[r2SCAN+rVV10] Zr₅Ge₂Sb₂ [Cmcm, no. 63]: blueshift of the highest-frequency Raman-active mode under 1% linear compression = 12.9 cm^-1